Relaxed structures from a DFT study of NiCp2 adsorbed on Si(100)-(2×1), with one Cl on each dimer atom

They can include metastable forms and reference structures, such as a clean host or a free molecule. Learned potentials proposed many of the starting structures, and made any amorphous part.

A slab (C10Cl8H26NiSi56, net moment 2 μB), relaxed in r2SCAN+rVV10 with the first 32 atoms held:
101
Lattice="10.8715 0 0 0 10.8715 0 0 0 32" pbc="T T F"
H 0.805 0.805 5.004
H 6.24 0.804 5
H 1.913 1.913 5.004
H 7.35 1.914 5
H 3.523 3.523 5.004
H 8.958 3.522 5
H 4.63 4.63 5.004
H 10.068 4.632 5
H 0.804 6.24 5
H 6.241 6.241 5.004
H 7.348 7.348 5.004
H 1.914 7.35 5
H 3.522 8.958 5
H 8.959 8.959 5.004
H 4.632 10.068 5
H 10.066 10.066 5.004
Si 0 0 5.927
Si 5.436 0 5.927
Si 2.718 2.718 5.927
Si 8.154 2.718 5.927
Si 0 5.436 5.927
Si 5.436 5.436 5.927
Si 2.718 8.154 5.927
Si 8.154 8.154 5.927
Si 4.077 1.359 7.286
Si 9.513 1.359 7.286
Si 1.359 4.077 7.286
Si 6.795 4.077 7.286
Si 4.077 6.795 7.286
Si 9.513 6.795 7.286
Si 1.359 9.513 7.286
Si 6.795 9.513 7.286
Si 8.132 0.022 8.642
Si 5.457 2.698 8.642
Si 10.851 2.739 8.641
Si 8.175 5.415 8.641
Si 2.698 5.457 8.643
Si 0.022 8.133 8.641
Si 5.415 8.175 8.641
Si 2.739 10.851 8.641
Si 1.361 1.361 9.921
Si 4.078 4.077 9.925
Si 6.793 6.793 9.921
Si 9.513 9.513 9.921
Si 6.794 1.36 10.074
Si 9.513 4.077 10.073
Si 1.36 6.795 10.074
Si 4.077 9.512 10.073
Si 0.002 0.001 11.235
Si 2.719 2.718 11.241
Si 5.436 5.436 11.243
Si 8.153 8.152 11.234
Si 5.434 0.002 11.467
Si 8.152 2.721 11.467
Si 0.001 5.436 11.468
Si 2.72 8.153 11.469
Si 9.581 1.297 12.711
Si 4.012 1.425 12.722
Si 1.426 4.013 12.72
Si 6.73 4.143 12.723
Si 4.142 6.729 12.723
Si 9.446 6.86 12.715
Si 6.858 9.445 12.711
Si 1.296 9.582 12.714
Si 2.211 0.507 13.925
Si 0.504 2.216 13.922
Si 4.931 3.223 13.928
Si 3.223 4.931 13.929
Si 7.65 5.943 13.925
Si 5.942 7.65 13.924
Si 10.367 8.661 13.912
Si 8.657 10.369 13.905
Cl 8.139 0.008 15.842
Cl 2.7 0.008 15.87
Cl 0 2.712 15.863
Cl 5.43 2.723 15.869
Cl 2.725 5.427 15.87
Cl 8.149 5.458 15.871
Cl 5.457 8.148 15.87
Cl 0.004 8.155 15.855
H 8.316 8.235 17.347
H 10.809 10.772 17.293
C 10.668 0.076 18.346
H 9.043 1.608 18.381
C 8.184 8.38 18.407
H 6.578 9.93 18.494
C 9.734 0.982 18.925
C 7.26 9.276 19.016
H 9.689 6.991 19.292
H 1.267 9.554 19.279
C 8.905 7.72 19.436
C 0.502 10.306 19.398
Ni 9.271 9.843 19.549
C 9.852 0.889 20.334
C 7.421 9.181 20.421
C 10.862 10.798 20.628
C 8.445 8.222 20.681
H 9.265 1.432 21.058
H 6.884 9.75 21.163
H 0.302 10.49 21.614
H 8.812 7.938 21.656
